* cubic GaN (100) slab model (rock salt, Fm-3m, 8 cation layers, no substrate), 2×2 supercell, 2 HF adsorbed on each surface per 36 Å² cell: r2SCAN+rVV10 (remark: not checked against measurements; the film left that phase as it relaxed, and what it became depends on the search) interlayer relaxation between cation layers 1 and 2 relative to the bulk (numbered from the surface, averaged over both faces) 30.0 %, interlayer relaxation between cation layers 2 and 3 relative to the bulk (numbered from the surface, averaged over both faces) 28.5 %, interlayer relaxation between cation layers 3 and 4 relative to the bulk (numbered from the surface, averaged over both faces) 28.2 %, interlayer relaxation between cation layers 4 and 5 relative to the bulk (numbered from the surface, averaged over both faces) 28.2 %